- LiCu3MnSe4 in #215: PBEsol+DMFT largest long-lived d-shell local moment in the paramagnetic state 3.731 Bohr magnetons, largest instantaneous d-shell magnetic moment 3.888 Bohr magnetons
- Rb2PdF3Cl in Amm2, (110) surface, 7.1 Å film: GGA-PBEsol EA 3.0 eV
- InGa2P2Sb in Imm2, (010) surface, 8.2 Å film: GGA-PBEsol E_vac − E_VBM 4.4 eV
- Sr4LiAg3Te4F4 in #121: vdW-DF-cx (remark: doubtful: it includes the strain energy of another functional's geometry) ΔHf -2.2 eV/atom
- Nb2Co in #140, (101)-oriented surface, film 9.6 angstroms in thickness: HISS+SOC electronic DOS in a window of about ±0.2 eV centered on the Fermi energy 0.691 states/eV per atom
- MgRuRhSi in F-43m, (110) surface, 6.3 Å film: SevenNet-l3i5 (machine-learned potential) surface energy 1.5 J/m^2
- AgPdZnSi2 in #5: HSE12 (remark: doubtful) energy relative to the composition-weighted average of Pd2ZnSi2 and Ag2ZnSi2 in their C2/m forms 8.378 meV atom⁻¹
- ilmenite-type LiNbO3, substitutional Rh on the Nb site (Rh(Nb)), 1 out of 8: r²SCAN net spin magnetic moment per cell 2 Bohr magnetons, largest local spin magnetic moment μ_spin 0.897 Bohr magnetons
- SnTaNbO6 in #8, (010)-oriented surface, film 5.8 angstroms in thickness: HSE EA 3.5 eV
- ZrTaC2 in #129, (100)-oriented surface, film 6.4 angstroms in thickness: GGA-PBEsol work function Φ 3.8 eV
- Sb2SSeTe, Pb substituting for Sb (site 4 of 6) in a sheet, 1 in 18: HSE (remark: doubtful: the cells may differ in a second way, such as a distortion that only some of them made, so their differences needn't come from the stated change) theoretical maximum bandgap in the neighbourhood of the Fermi energy 1.112 eV
- FeIr2 in #164, (11-20)-oriented surface, film 4.0 angstroms in thickness: r²SCAN surface energy 2.8 J/m^2
- V2Au in #12, (001)-oriented surface, film 11.8 angstroms in thickness: r²SCAN electronic DOS in a window of about ±0.2 eV centered on the Fermi energy 1.042 states/eV per atom
- zinc-blende TiC, neutral vacant Ti site (Va(Ti)), 54-atom cell, Ti-rich growth conditions: r²SCAN E_f 8.5 eV
- WMoPt4, (110) film, about 8 Å thick, with Ti for the outermost Mo: HSE work function Φ 4.9 eV
- NaLi3H12Si8O24 in #1: r²SCAN (remark: doubtful: a label or description may not fit the structure that was computed) mean nearest-neighbour (NN) distance of lithium for a coordination number of 5 2.167 Å
- YNi2In in #194, (10-10)-oriented surface, film 3.8 angstroms in thickness: HSE12s theoretical bandgap energy 0.0 eV
- Hf4TiC2N3 in Immm, (001) surface, 7.9 Å film: r²SCAN theoretical bandgap energy 0.0 eV
- CrRh2 in #63, (001)-oriented surface, film 10.5 angstroms in thickness: r²SCAN-L (remark: doubtful: it includes the strain energy of another functional's geometry) surface energy 2.3 J/m^2
- MgAgSn in #216: PET-MAD-S 1.6 (machine-learned potential) GH 23.52 GPa, Hill Young's modulus EH 62.46 GPa, stiffness matrix element C11 82.59 GPa, stiffness matrix element C12 49.57 GPa, stiffness matrix element C44 29.81 GPa, Poisson's ratio (Voigt–Reuss–Hill average) 0.328
- HfRhGe in P-62m, (10-10) surface, 22.7 Å film: r²SCAN+SOC work function Φ 4.0 eV
- GdLa2O3 in #164: r²SCAN B0 134 GPa
- Co2NiCuAl4 in P4mm: r²SCAN lattice parameter along the a axis 2.846 Å, c-axis lattice parameter 11.60 Å, crystal density 6.150 g cm⁻³, average nearest-neighbour interatomic distance 2.464 Å, mean nearest-neighbour (NN) distance of cobalt for a coordination number of 8 2.452 Å
- Sn8Ge7Si in P3m1, neutral Si-on-Ge antisite (site 6 of 7), 48-atom cell, from the pure elements: GGA-PBEsol E_f 0.2 eV